DFT results

compound & system & method & remark & C 1s core-electron binding energy (CEBE) from the adsorbate-free substrate's vacuum level on a scale anchored to one measured line [eV] \\
\hline
dried amorphous SiO2, with strained, exposed Si and 1.4 free OH per nm² & C atom (in C5H9O2; bonded to 2 O and C) of reacted tBuCOOH (split into C5H9O2 (on Si) and H (on O)), coverage 0.69 per nm² & PBEsol ΔSCF on r²SCAN+rVV10 geometries & its lab check passed, but had no case like this; one small patch, and a learned potential made the glass; the surface is metastable, as it has a lower form; other products may be lower; less sure, as electrons probably drifted into a level that the hole pulls down & 294.61 \\